Computed values

Sn3CoFe2 (Cmmm) was studied in r2SCAN (remark: metallic, and in good metals electrons carry most of the heat), where its Pugh's ratio B/G equals 1.91, its longitudinal speed of sound equals 4.45 km s⁻¹, its shear wave velocity equals 2.47 km s⁻¹, its vm equals 2.75 km s⁻¹, its Debye temperature (ΘD) equals 311 K and its glass limit of κ_lat equals 0.75 W/(m·K).
potassium hexachloromanganate(IV) (Fm-3m) was studied in r2SCAN+U, where its DOS effective mass md* of the conduction band equals 1.3 mₑ, its effective density of states for electrons at T = 300 K equals 3.8e+19 cm^-3, its CB1–CB2 separation within the CBM spin channel equals 0.30 eV, its hole effective mass mh* equals 1.9 mₑ, its hole density-of-states effective mass equals 7.2 mₑ and its valence-band effective DOS at 300 K equals 4.8e+20 cm^-3.
Within r2SCAN, AlAu14Cr (Amm2) is found to have a Cr 3d electron count per atom (filled states) of 5.0, a band center ε_3d − EF of occupied Cr states of -1.59 eV, an Au 5d electron count per atom (filled states) of 9.7, a band center ε_5d − EF of occupied Au states of -4.50 eV, an Al 3p electron count per atom (filled states) of 2.5 and a band center ε_3p − EF of occupied Al states of -4.75 eV.
Within r2SCAN, GaInAg2La4 (R-3m) is found to have a mean atomic volume of 29 Å3/atom.
Within r2SCAN+rVV10, GaLaBa (P4/nmm) is found to have a plasma energy ħω_p of 3.24 eV, a root-mean-square Fermi velocity of 4.27 ×10⁵ m/s, a ρλ of 20.8 ×10⁻¹⁶ Ω m², a lowest Drude plasma frequency of 0.89 eV, a highest plasma frequency ωp in any direction of 3.92 eV and a best-axis ρλ of 14.3 ×10⁻¹⁶ Ω m².
TiBa4N4 (P-1) was studied in r2SCAN, where its r²SCAN bandgap excluding SOC equals 1.13 eV.
Within r2SCAN, Sn2Pd (Fm-3m) is found to have an elastic constant C11 of 124 GPa, an elastic constant C12 of 74.0 GPa and an elastic constant C44 of 24.2 GPa.
Sn8CoY4 (Pmm2) was studied in r2SCAN, where its bulk elastic modulus equals 66 GPa.
Zn2SrCs3F9 (P-3m1) was studied in HSE06, where its theoretical band gap equals 7.3 eV.
Ca2MgI6 (P-31m) was studied in r2SCAN+rVV10, where its VB1–VB2 splitting equals 0.13 eV.
Within r2SCAN+rVV10 shifted to the HSE06 gap, K2TlNpBr6 (P21/c) is found to have a refractive index at 589 nm at 11° to the c axis of 1.80, a refractive index n at 42° from [100] (λ = 589 nm) of 1.81 and a nb(589 nm) of 1.84.
Os3Eu2B5 (C2) was studied in r2SCAN, where its CIE L* equals 70, its color coordinate a* equals 1, its CIELAB yellow-blue coordinate b* equals 0.00 and its chroma C* equals 1.
UAc2Tl2S6 (C2/m) was studied in r2SCAN+rVV10 shifted to the HSE06 gap, where its index of refraction at 589 nm almost perpendicular to the ab-plane equals 2.28, its refractive index n at 5° from [100] (λ = 589 nm) equals 2.33 and its nb(589 nm) equals 2.37.
Within r2SCAN+U, FeBrO2 (P2/c) is found to have an average Fe Bader charge of 1.90 e, an average Br Bader charge of 0.34 e and an average O Bader charge of -1.12 e.
Within r2SCAN, Sc2IrCu (P4/mmm) is found to have an electric field gradient Vzz at Sc of -2.76 ×10²¹ V/m², an EFG asymmetry (Sc) of 0.80, a Sc quadrupolar coupling constant CQ (absolute value) of 14.7 MHz, a highest nuclear quadrupole resonance frequency of scandium of 2.93 MHz, an electric field gradient Vzz at Cu of -0.16 ×10²¹ V/m² and an EFG asymmetry (Cu) of 0.00.
Within r2SCAN+rVV10, AuIr2Te4 (Fd-3m) is found to have a real permittivity ε′ at 633 nm of 9.7 and an optical dielectric constant (imaginary part, 633 nm) of 17.
Within r2SCAN, CuCd2P2O8 (P-1) is found to have an electron band mass of 42.00 mₑ.
Within r2SCAN, IrRu4Hf5 (P4/mmm) is found to have a theoretical band gap of 0.0 eV.
Within HSE06, Bi3Ca6O (Cmc2_1) is found to have a theoretical band gap of 0.0 eV.
Within r2SCAN+rVV10, Ca2Rb3Br7 (I4/mmm) is found to have a VB1–VB2 splitting of 0.00 eV.
Within r2SCAN, Ba6Si2O (P2_1/c) is found to have an electron effective mass along an axis tilted 23 degrees from [101] of 0.56 mₑ, an electron effective mass along the b axis of 0.76 mₑ and an electron effective mass along an axis tilted 13 degrees from [10−1] of 1.2 mₑ.
AuAgSr (P-6m2) was studied in r2SCAN, where its Ag 4d electron count per atom (filled states) equals 9.9, its band center ε_4d − EF of occupied Ag states equals -4.95 eV, its Au 5d electron count per atom (filled states) equals 9.9 and its band center ε_5d − EF of occupied Au states equals -4.48 eV.
Within HSE06, Ag2BaF4 (I4_1/a) is found to have a theoretical direct band gap of 3.40 eV and a theoretical band gap including spin-orbit coupling of 3.36 eV.
Within r2SCAN, In4RhMg3 (I4/mmm) is found to have an interband imaginary permittivity ε″ at 0.5 eV of 59, an interband imaginary permittivity ε″ at 0.75 eV of 47, an interband imaginary permittivity ε″ at 1 eV of 48, an interband imaginary permittivity ε″ at 1.25 eV of 40, an interband imaginary permittivity ε″ at 1.5 eV of 29 and an interband imaginary permittivity ε″ at 2 eV of 22.